formula, symmetry, method, result
CdN2Se2Th2, #137, DFT-r2SCAN, r2SCAN gap without SOC 2.02 eV
TaMnFeIr, F-43m, DFT-r2SCAN, unscreened Drude plasma frequency ħω_p 3.03 eV; lowest plasmon energy 16.01 eV; percentage of solar radiation absorbed by an opaque slab 43 %; daylight transmission at 10 nm thickness 15 %; average imaginary part of the interband relative permittivity (800–2500 nm) 36
La2Ag2As3, C2/m, DFT-r2SCAN, energy separation ΔE to the next valence band 0.22 eV
NpO6Pu, #2, r2SCAN+rVV10, mean atomic volume 12.9 Å3/atom